With PBE, we obtain for the (001) surface of Al (Fm-3m) (22.2 Å film) a work function of 4.31 eV. Experimentally, it has a work function of 4.41 eV (fcc, (001) face).
Calculations on the (110) surface of zinc-blende Si$_{0.5}$Ge$_{0.5}$ (F$\bar{4}$3m, #216) (17.6 Å film with H-terminated surfaces) with AM05 yield an ionization energy of 4.28 eV.